Simulation summary

formula & space group & system & functional & CIELAB a* & b* & C* (CIE L*C*h) & flat-surface absorptance averaged over the solar spectrum [%] & daylight transmittance at a film thickness of 10 nm [%] & energy width of the hyperbolic regime [eV] \\
\hline
YCo2Ge2 & I4/mmm, no. 139 & wavelength: 633, thickness: 10 & PBEsol & 1 & -4 & 4 & 46 & 36 & 0.00 \\
MgTi4N5 & I4/m, no. 87 & wavelength: 633, thickness: 10 & r2SCAN & 32 & 26 & 41 & 41 & 75 & 0.00 \\
Sc2AsTe & R-3m & wavelength: 633, thickness: 10 & r2SCAN & 0.00 & -1 & 1 & 61 & 46 & 0.36 \\
Sc8C3OS4 & R-3m, no. 166 & wavelength: 633, thickness: 10 & PBEsol & -2 & 5 & 5 & 61 & 41 & 0.00 \\
KMo3S3 & P63/m, no. 176 & wavelength: 633, thickness: 10 & r2SCAN+rVV10 & 0.00 & -9 & 9 & 64 & 45 & 0.50 \\
KBa4O5 & Immm & wavelength: 633, thickness: 10 & PBEsol & -2 & -9 & 10 & 76 & 98 & 0.42 \\